Simulation summary

Mg2Cu3Si (P63/mmc), dilute Ti solute | r²SCAN (remark: it replaces Mg) | enthalpy of dissolution per solute atom at saturation: 0.57 eV | solute relaxation volume: -3.1 Å³ per solute atom
manganese gallium germanide (MnGaGe) (P4/nmm, tetragonal), Ti at infinite dilution | r²SCAN (remark: it replaces Mn) | enthalpy of dissolution per solute atom at saturation: 0.09 eV | solute relaxation volume: 2.9 Å³ per solute atom | magnetic moment m of the solute: 0.3 Bohr magnetons
barium niobium oxide (Ba2Nb5O9) (P4/mmm, tetragonal), Si at infinite dilution | r²SCAN (remark: it replaces Nb) | enthalpy of dissolution per solute atom at saturation: 1.87 eV | solute relaxation volume: 1.7 Å³ per solute atom
SnGe7 (P-43m), dilute Ga solute | r²SCAN (remark: it replaces Sn) | enthalpy of dissolution per solute atom at saturation: -0.20 eV | solute relaxation volume: -12.0 Å³ per solute atom